Simulation summary

ligand redistribution HfH$_3$(CH$_3$O)(g) + SiH$_4$(g) → HfH$_4$(g) + SiH$_3$OCH$_3$(g) by transition-state theory with Eckart tunneling on CCSD(T)//ωB97X-D3(BJ) (remark: not checked against measurements; in ωB97M-V at 300 °C it's limited by the products' separation, so only an upper bound; its basis overbinds saddles with such heavy atoms, so the barrier is probably too low) → log10 k$_{HPL}$ at 100 °C (k in cm³/molecule/s) -30.0, log10 k$_{HPL}$ at 200 °C (k in cm³/molecule/s) -25.5, log10 k$_{HPL}$ at 300 °C (k in cm³/molecule/s) -22.6, log10 k$_{HPL}$ at 400 °C (k in cm³/molecule/s) -20.5
gas-phase protolysis Ru(acac)3 + HI → Ru(acac)2I + Hacac, Hacac: acetylacetone (enol), acac: acetylacetonate by transition-state theory with Eckart tunneling on r2SCAN-D4//ωB97X-D3(BJ) (remark: the same calculation in ωB97M-V missed its lab check on rates) → log10 k$_{HPL}$ at 100 °C (k in cm³/molecule/s) -22.5, log10 k$_{HPL}$ at 200 °C (k in cm³/molecule/s) -20.8, log10 k$_{HPL}$ at 300 °C (k in cm³/molecule/s) -19.6, log10 k$_{HPL}$ at 400 °C (k in cm³/molecule/s) -18.8
protonolysis reaction MoO$_2$(OH)Cl(g) + H$_2$O(g) → MoO$_2$(OH)$_2$(g) + HCl(g) by transition-state theory with Eckart tunneling on r2SCAN-D4//ωB97X-D3(BJ) (remark: the same calculation in ωB97M-V missed its lab check on rates) → log10 k$_{HPL}$ at 100 °C (k in cm³/molecule/s) -18.5, log10 k$_{HPL}$ at 200 °C (k in cm³/molecule/s) -17.5, log10 k$_{HPL}$ at 300 °C (k in cm³/molecule/s) -16.8, log10 k$_{HPL}$ at 400 °C (k in cm³/molecule/s) -16.3
protonolysis reaction Ta(CH$_3$)$_3$Cl$_2$(g) + PH$_3$(g) → Ta(CH$_3$)$_3$(PH$_2$)Cl(g) + HCl(g) by transition-state theory with Eckart tunneling on PW6B95-D3(BJ)//ωB97X-D3(BJ) (remark: the same calculation in ωB97M-V missed its lab check on rates) → log10 k$_{HPL}$ at 100 °C (k in cm³/molecule/s) -33.5, log10 k$_{HPL}$ at 200 °C (k in cm³/molecule/s) -29.2, log10 k$_{HPL}$ at 300 °C (k in cm³/molecule/s) -26.4, log10 k$_{HPL}$ at 400 °C (k in cm³/molecule/s) -24.3
ligand redistribution GaH$_2$(CH$_3$)(g) + AlH$_3$(g) → GaH$_3$(g) + AlH$_2$(CH$_3$)(g) by transition-state theory with Eckart tunneling on PBE0-D3(BJ)//ωB97X-D3(BJ) (remark: not checked against measurements; overstated, as the saddle lies below the reactants; the pair may be trapped as a complex) → log10 k$_{HPL}$ at 100 °C (k in cm³/molecule/s) -9.3, log10 k$_{HPL}$ at 200 °C (k in cm³/molecule/s) -9.3, log10 k$_{HPL}$ at 300 °C (k in cm³/molecule/s) -9.5, log10 k$_{HPL}$ at 400 °C (k in cm³/molecule/s) -9.9
the gas-phase oxidative addition Ru(chd)(CO)2 + HF → RuH(chd)F(CO)2, chd: 1,3-cyclohexadiene by transition-state theory with Eckart tunneling on PW6B95-D3(BJ)//ωB97X-D3(BJ) (remark: the same calculation in ωB97M-V missed its lab check on rates; may be far slower at low pressure) → log10 k$_{HPL}$ at 100 °C (k in cm³/molecule/s) -25.8, log10 k$_{HPL}$ at 200 °C (k in cm³/molecule/s) -23.2, log10 k$_{HPL}$ at 300 °C (k in cm³/molecule/s) -21.4, log10 k$_{HPL}$ at 400 °C (k in cm³/molecule/s) -20.1
the gas-phase oxidative addition Pt(PF3)3 + HI → PtHI(PF3)3 by transition-state theory with Eckart tunneling on ωB97M-V//ωB97X-D3(BJ) (remark: this method missed its lab check on rates; a lower saddle may exist; part of the path wasn't followed, so the barrier may be higher; overstated, as the saddle lies below the reactants; may be far slower at low pressure) → log10 k$_{HPL}$ at 100 °C (k in cm³/molecule/s) -11.6, log10 k$_{HPL}$ at 200 °C (k in cm³/molecule/s) -11.9, log10 k$_{HPL}$ at 300 °C (k in cm³/molecule/s) -12.1, log10 k$_{HPL}$ at 400 °C (k in cm³/molecule/s) -12.3
the gas-phase protolysis BCl(CH3)2 + HCl → BCl2CH3 + CH4 by transition-state theory with Eckart tunneling on PBE0-D3(BJ)//ωB97X-D3(BJ) (remark: the same calculation in ωB97M-V missed its lab check on rates) → log10 k$_{HPL}$ at 100 °C (k in cm³/molecule/s) -26.2, log10 k$_{HPL}$ at 200 °C (k in cm³/molecule/s) -23.5, log10 k$_{HPL}$ at 300 °C (k in cm³/molecule/s) -21.7, log10 k$_{HPL}$ at 400 °C (k in cm³/molecule/s) -20.4
gas-phase reaction between TiBr$_4$ and GeH$_2$ yielding the insertion product Ti(GeH$_2$Br)Br$_3$ by transition-state theory with Eckart tunneling on CCSD(T)//ωB97X-D3(BJ) (remark: the same calculation in ωB97M-V missed its lab check on rates; overstated, as the saddle lies below the reactants; may be far slower at low pressure; its basis overbinds saddles with such heavy atoms, so the barrier is probably too low) → log10 k$_{HPL}$ at 100 °C (k in cm³/molecule/s) -10.0, log10 k$_{HPL}$ at 200 °C (k in cm³/molecule/s) -10.6, log10 k$_{HPL}$ at 300 °C (k in cm³/molecule/s) -11.0, log10 k$_{HPL}$ at 400 °C (k in cm³/molecule/s) -11.3
ligand redistribution WHF$_5$(g) + SiH$_4$(g) → WH$_2$F$_4$(g) + SiH$_3$F(g) by transition-state theory with Eckart tunneling on r2SCAN-D4//ωB97X-D3(BJ) (remark: not checked against measurements) → log10 k$_{HPL}$ at 100 °C (k in cm³/molecule/s) -18.1, log10 k$_{HPL}$ at 200 °C (k in cm³/molecule/s) -17.2, log10 k$_{HPL}$ at 300 °C (k in cm³/molecule/s) -16.5, log10 k$_{HPL}$ at 400 °C (k in cm³/molecule/s) -16.1
protonolysis reaction GeH$_2$I$_2$(g) + HI(g) → GeHI$_3$(g) + H$_2$(g) by transition-state theory with Eckart tunneling on ωB97M-V//ωB97X-D3(BJ) (remark: this method missed its lab check on rates) → log10 k$_{HPL}$ at 100 °C (k in cm³/molecule/s) -36.8, log10 k$_{HPL}$ at 200 °C (k in cm³/molecule/s) -31.8, log10 k$_{HPL}$ at 300 °C (k in cm³/molecule/s) -28.5, log10 k$_{HPL}$ at 400 °C (k in cm³/molecule/s) -26.1
vapor-phase protolysis WOF$_4$ + (CH$_3$)$_3$CNH$_2$ -> WO((CH$_3$)$_3$CNH)F$_3$ + HF by transition-state theory with Eckart tunneling on PBE0-D3(BJ)//ωB97X-D3(BJ) (remark: the same calculation in ωB97M-V missed its lab check on rates) → log10 k$_{HPL}$ at 100 °C (k in cm³/molecule/s) -17.7, log10 k$_{HPL}$ at 200 °C (k in cm³/molecule/s) -17.0, log10 k$_{HPL}$ at 300 °C (k in cm³/molecule/s) -16.5, log10 k$_{HPL}$ at 400 °C (k in cm³/molecule/s) -16.1
protonolysis reaction GeH$_4$(g) + CH$_3$CH(CH$_3$)OH(g) → GeH$_3$OCH(CH$_3$)$_2$(g) + H$_2$(g) by transition-state theory with Eckart tunneling on PBE0-D3(BJ)//ωB97X-D3(BJ) (remark: the same calculation in ωB97M-V missed its lab check on rates) → log10 k$_{HPL}$ at 100 °C (k in cm³/molecule/s) -36.5, log10 k$_{HPL}$ at 200 °C (k in cm³/molecule/s) -31.8, log10 k$_{HPL}$ at 300 °C (k in cm³/molecule/s) -28.6, log10 k$_{HPL}$ at 400 °C (k in cm³/molecule/s) -26.3
protonolysis reaction Mo(OH)Cl$_4$(g) + H$_2$O(g) → Mo(OH)$_2$Cl$_3$(g) + HCl(g) by transition-state theory with Eckart tunneling on PW6B95-D3(BJ)//ωB97X-D3(BJ) (remark: the same calculation in ωB97M-V missed its lab check on rates) → log10 k$_{HPL}$ at 100 °C (k in cm³/molecule/s) -16.1, log10 k$_{HPL}$ at 200 °C (k in cm³/molecule/s) -15.6, log10 k$_{HPL}$ at 300 °C (k in cm³/molecule/s) -15.3, log10 k$_{HPL}$ at 400 °C (k in cm³/molecule/s) -15.0
protonolysis reaction SiF$_3$I(g) + HI(g) → SiF$_2$I$_2$(g) + HF(g) by transition-state theory with Eckart tunneling on ωB97M-V//ωB97X-D3(BJ) (remark: this method missed its lab check on rates) → log10 k$_{HPL}$ at 100 °C (k in cm³/molecule/s) -38.2, log10 k$_{HPL}$ at 200 °C (k in cm³/molecule/s) -32.9, log10 k$_{HPL}$ at 300 °C (k in cm³/molecule/s) -29.4, log10 k$_{HPL}$ at 400 °C (k in cm³/molecule/s) -27.0
gas-phase oxidative addition Ru(PhEt) + HF → RuH(PhEt)F, PhEt: ethylbenzene by transition-state theory with Eckart tunneling on PBE0-D3(BJ)//ωB97X-D3(BJ) (ωB97X-V for some structures) (remark: the same calculation in ωB97M-V missed its lab check on rates; needs a change of spin, so may be far slower; may be far slower at low pressure; a path in another spin may be far faster) → decadic logarithm of the infinite-pressure rate coefficient in cm³ s⁻¹ molecule⁻¹ for the triplet route at 100 °C -16.1, decadic logarithm of the infinite-pressure rate coefficient in cm³ s⁻¹ molecule⁻¹ for the triplet route at 200 °C -15.3, decadic logarithm of the infinite-pressure rate coefficient in cm³ s⁻¹ molecule⁻¹ for the triplet route at 300 °C -14.8, decadic logarithm of the infinite-pressure rate coefficient in cm³ s⁻¹ molecule⁻¹ for the triplet route at 400 °C -14.4
abstraction reaction Ni(TMEDA)Cl$_2$ + OH -> Ni(CH$_3$N(CH$_2$)CH$_2$CH$_2$N(CH$_3$)CH$_3$)Cl$_2$ + H$_2$O (gas phase), tmeda: tetramethylethylenediamine by transition-state theory with Eckart tunneling on ωB97M-V//ωB97X-D3(BJ) (ωB97X-V for some structures) (remark: not checked against measurements; spin-contaminated) → log10 k$_{HPL}$ at 100 °C (k in cm³/molecule/s) -19.7, log10 k$_{HPL}$ at 200 °C (k in cm³/molecule/s) -18.6, log10 k$_{HPL}$ at 300 °C (k in cm³/molecule/s) -17.9, log10 k$_{HPL}$ at 400 °C (k in cm³/molecule/s) -17.3
protonolysis reaction PtF$_5$I(g) + HI(g) → PtF$_4$I$_2$(g) + HF(g) by transition-state theory with Eckart tunneling on PBE0-D3(BJ)//ωB97X-D3(BJ) (remark: the same calculation in ωB97M-V missed its lab check on rates; in ωB97M-V at 300 °C it's limited by collisions, so only an upper bound; a lower saddle may exist; one step's saddle wasn't found in DFT; overstated, as the saddle lies below the reactants; strong spin-orbit coupling is left out) → log10 k$_{HPL}$ at 100 °C (k in cm³/molecule/s) -9.7, log10 k$_{HPL}$ at 200 °C (k in cm³/molecule/s) -9.6, log10 k$_{HPL}$ at 300 °C (k in cm³/molecule/s) -9.6, log10 k$_{HPL}$ at 400 °C (k in cm³/molecule/s) -9.5
protonolysis reaction Ta(OH)$_2$I$_3$(g) + H$_2$O(g) → Ta(OH)$_3$I$_2$(g) + HI(g) by transition-state theory with Eckart tunneling on PW6B95-D3(BJ)//ωB97X-D3(BJ) (remark: the same calculation in ωB97M-V missed its lab check on rates; overstated, as the saddle lies below the reactants) → log10 k$_{HPL}$ at 100 °C (k in cm³/molecule/s) -14.3, log10 k$_{HPL}$ at 200 °C (k in cm³/molecule/s) -14.3, log10 k$_{HPL}$ at 300 °C (k in cm³/molecule/s) -14.3, log10 k$_{HPL}$ at 400 °C (k in cm³/molecule/s) -14.2
the gas-phase oxidative addition NbCp(CO)3 + SiH2Cl2 → NbH(SiHCl2)Cp(CO)3 by transition-state theory with Eckart tunneling on PW6B95-D3(BJ)//ωB97X-D3(BJ) (remark: the same calculation in ωB97M-V missed its lab check on rates; in ωB97M-V at 300 °C it's limited by collisions, so only an upper bound; overstated, as the saddle lies below the reactants; may be far slower at low pressure) → log10 k$_{HPL}$ at 100 °C (k in cm³/molecule/s) -9.6, log10 k$_{HPL}$ at 200 °C (k in cm³/molecule/s) -9.5, log10 k$_{HPL}$ at 300 °C (k in cm³/molecule/s) -9.5, log10 k$_{HPL}$ at 400 °C (k in cm³/molecule/s) -9.5
the gas-phase ligand exchange Ta((CH3)3CN)(N(CH3)2)3 + BCl3 → Ta((CH3)3CN)(N(CH3)2)2Cl + BCl2N(CH3)2 by transition-state theory with Eckart tunneling on r2SCAN-D4//ωB97X-D3(BJ) (remark: not checked against measurements; in ωB97M-V at 300 °C it's limited by collisions, so only an upper bound; overstated, as the saddle lies below the reactants) → log10 k$_{HPL}$ at 100 °C (k in cm³/molecule/s) -9.6, log10 k$_{HPL}$ at 200 °C (k in cm³/molecule/s) -9.6, log10 k$_{HPL}$ at 300 °C (k in cm³/molecule/s) -9.5, log10 k$_{HPL}$ at 400 °C (k in cm³/molecule/s) -9.5
the gas-phase protolysis MoBr4 + (CH3)2NNH2 → Mo(CH3N(CH3)NH)Br3 + HBr by transition-state theory with Eckart tunneling on PW6B95-D3(BJ)//ωB97X-D3(BJ) (remark: the same calculation in ωB97M-V missed its lab check on rates; overstated, as the saddle lies below the reactants) → log10 k$_{HPL}$ at 100 °C (k in cm³/molecule/s) -14.0, log10 k$_{HPL}$ at 200 °C (k in cm³/molecule/s) -14.2, log10 k$_{HPL}$ at 300 °C (k in cm³/molecule/s) -14.2, log10 k$_{HPL}$ at 400 °C (k in cm³/molecule/s) -14.2
Ni(CO)$_3$ + H$_2$S → NiH(SH)(CO)$_3$ (gas phase, oxidative addition) by transition-state theory with Eckart tunneling on ωB97M-V//ωB97X-D3(BJ) (remark: this method missed its lab check on rates; may be far slower at low pressure) → log10 k$_{HPL}$ at 100 °C (k in cm³/molecule/s) -26.9, log10 k$_{HPL}$ at 200 °C (k in cm³/molecule/s) -24.0, log10 k$_{HPL}$ at 300 °C (k in cm³/molecule/s) -22.0, log10 k$_{HPL}$ at 400 °C (k in cm³/molecule/s) -20.6
the gas-phase protolysis Ta(NH2)2I3 + NH3 → Ta(NH2)3I2 + HI by transition-state theory with Eckart tunneling on r2SCAN-D4//ωB97X-D3(BJ) (remark: the same calculation in ωB97M-V missed its lab check on rates) → log10 k$_{HPL}$ at 100 °C (k in cm³/molecule/s) -15.7, log10 k$_{HPL}$ at 200 °C (k in cm³/molecule/s) -15.1, log10 k$_{HPL}$ at 300 °C (k in cm³/molecule/s) -14.8, log10 k$_{HPL}$ at 400 °C (k in cm³/molecule/s) -14.6
CpNiNO + N$_2$H$_4$ → Ni(NH$_2$NH)(NO) + CpH (gas phase) by transition-state theory with Eckart tunneling on PW6B95-D3(BJ)//ωB97X-D3(BJ) (remark: the same calculation in ωB97M-V missed its lab check on rates; spin-contaminated) → log10 k$_{HPL}$ at 100 °C (k in cm³/molecule/s) -33.6, log10 k$_{HPL}$ at 200 °C (k in cm³/molecule/s) -29.2, log10 k$_{HPL}$ at 300 °C (k in cm³/molecule/s) -26.4, log10 k$_{HPL}$ at 400 °C (k in cm³/molecule/s) -24.3
ligand redistribution ZrHF$_3$(g) + SiH$_4$(g) → ZrH$_2$F$_2$(g) + SiH$_3$F(g) by transition-state theory with Eckart tunneling on CCSD(T)//ωB97X-D3(BJ) (remark: not checked against measurements; its basis overbinds saddles with such heavy atoms, so the barrier is probably too low) → log10 k$_{HPL}$ at 100 °C (k in cm³/molecule/s) -27.2, log10 k$_{HPL}$ at 200 °C (k in cm³/molecule/s) -24.3, log10 k$_{HPL}$ at 300 °C (k in cm³/molecule/s) -22.3, log10 k$_{HPL}$ at 400 °C (k in cm³/molecule/s) -21.0
protonolysis reaction WH$_2$(O)Cl$_2$(g) + H$_2$(g) → WH$_3$(O)Cl(g) + HCl(g) by transition-state theory with Eckart tunneling on ωB97M-V//ωB97X-D3(BJ) (ωB97X-V for some structures) (remark: this method missed its lab check on rates) → log10 k$_{HPL}$ at 100 °C (k in cm³/molecule/s) -27.7, log10 k$_{HPL}$ at 200 °C (k in cm³/molecule/s) -24.4, log10 k$_{HPL}$ at 300 °C (k in cm³/molecule/s) -22.2, log10 k$_{HPL}$ at 400 °C (k in cm³/molecule/s) -20.7
Pt(CH$_2$CHCH$_2$)$_2$ + HBr → PtH(CH$_2$CHCH$_2$)$_2$Br (gas phase, oxidative addition) by transition-state theory with Eckart tunneling on CCSD(T)//ωB97X-D3(BJ) (remark: the same calculation in ωB97M-V missed its lab check on rates; may be far slower at low pressure; its basis overbinds saddles with such heavy atoms, so the barrier is probably too low) → log10 k$_{HPL}$ at 100 °C (k in cm³/molecule/s) -20.3, log10 k$_{HPL}$ at 200 °C (k in cm³/molecule/s) -18.8, log10 k$_{HPL}$ at 300 °C (k in cm³/molecule/s) -17.7, log10 k$_{HPL}$ at 400 °C (k in cm³/molecule/s) -17.0
IrH(PF$_3$)$_3$ + SiH$_2$Cl$_2$ → IrH(SiH$_2$Cl)Cl(PF$_3$)$_3$ (gas phase, oxidative addition) by transition-state theory with Eckart tunneling on r2SCAN-D4//ωB97X-D3(BJ) (remark: the same calculation in ωB97M-V missed its lab check on rates; may be far slower at low pressure) → log10 k$_{HPL}$ at 100 °C (k in cm³/molecule/s) -18.5, log10 k$_{HPL}$ at 200 °C (k in cm³/molecule/s) -18.0, log10 k$_{HPL}$ at 300 °C (k in cm³/molecule/s) -17.7, log10 k$_{HPL}$ at 400 °C (k in cm³/molecule/s) -17.5
gas-phase abstraction Ru(acac)2(CO)2 + CH3 → Ru(CH3C(O)CHC(CH2)O)(acac)(CO)2 + CH4, acac: acetylacetonate by transition-state theory with Eckart tunneling on r2SCAN-D4//ωB97X-D3(BJ) (remark: not checked against measurements) → log10 k$_{HPL}$ at 100 °C (k in cm³/molecule/s) -15.8, log10 k$_{HPL}$ at 200 °C (k in cm³/molecule/s) -15.4, log10 k$_{HPL}$ at 300 °C (k in cm³/molecule/s) -15.1, log10 k$_{HPL}$ at 400 °C (k in cm³/molecule/s) -14.8
Ru(CO)$_3$ + HF → RuHF(CO)$_3$ (gas phase, oxidative addition) by transition-state theory with Eckart tunneling on PBE0-D3(BJ)//ωB97X-D3(BJ) (remark: the same calculation in ωB97M-V missed its lab check on rates; overstated, as the saddle lies below the reactants; may be far slower at low pressure) → log10 k$_{HPL}$ at 100 °C (k in cm³/molecule/s) -12.3, log10 k$_{HPL}$ at 200 °C (k in cm³/molecule/s) -12.5, log10 k$_{HPL}$ at 300 °C (k in cm³/molecule/s) -12.6, log10 k$_{HPL}$ at 400 °C (k in cm³/molecule/s) -12.6
the gas-phase addition MoO2(acac)2 + CH3OH → MoO(CH3O)(acac)2(OH), acac: acetylacetonate by transition-state theory with Eckart tunneling on PBE0-D3(BJ)//ωB97X-D3(BJ) (remark: not checked against measurements; part of the path wasn't followed, so the barrier may be higher; may be far slower at low pressure) → log10 k$_{HPL}$ at 100 °C (k in cm³/molecule/s) -27.7, log10 k$_{HPL}$ at 200 °C (k in cm³/molecule/s) -25.2, log10 k$_{HPL}$ at 300 °C (k in cm³/molecule/s) -23.5, log10 k$_{HPL}$ at 400 °C (k in cm³/molecule/s) -22.2